Computed values

compound, case, theory, Wiberg index for the mercury–hydroxide bond
uncharged aqueous species [Hg(OH)2(H2O)], "T-shaped, singlet", ωB97M-V/SMD//B3LYP-D4 with no outer waters, 0.44